Simulation summary

crystal & space group & case & theory & remark & result \\
\hline
surface reaction CH$_{3}$CH(CH$_{3}$)O_ads → CH$_{3}$C(CH$_{3}$)O_ads + H_ads on single-crystal Co(0001) & - & - & harmonic transition-state theory on rev-vdW-DF2 & this method missed its lab check on barriers & log₁₀ of the forward rate constant k$_{f}$ (s⁻¹) at 200 °C 5.4; log₁₀ of the forward rate constant k$_{f}$ (s⁻¹) at 300 °C 6.7; log₁₀ of the forward rate constant k$_{f}$ (s⁻¹) at 400 °C 7.7; log10 of the reverse rate coefficient in s⁻¹ per surface site at 300 °C, for unit coverages of the reacting species 8.4 \\
HfO2 & Pca21 & C on O's site next to Y on Hf's site, charge 0, spin 1/2, on the O site with 4 Hf at a mean 2.18 Å, about C1 symmetry, nucleus: O with 2 Hf at 1.99 to 2.11 Å and 1 Y at 2.26 Å, 2.62 Å from the atom with the most spin & PBEsol on HSE06 geometries & the electron may be partly the host's own & isotropic ¹⁷O HFCC -15.3 MHz; ¹⁷O dipolar hyperfine coupling T (A∥ = a$_{iso}$ + 2T) -5.88 MHz; ¹⁷O quadrupolar coupling constant C$_{Q}$ 1.03 MHz; spin density integrated over the atom's Voronoi cell 0.042 electrons \\